Calculated properties

- MoCl5 on unpassivated MgO(100), coverage 0.71 per nm², intact: r2SCAN+rVV10 (remark: a bond of the surface opens) shortest interfacial Cl-Mg bond, adsorbate Cl to substrate Mg 2.56 Å, shortest interfacial Mo-O bond, adsorbate Mo to substrate O 1.86 Å, largest Mo-Cl bond length change upon adsorption 0.165 Å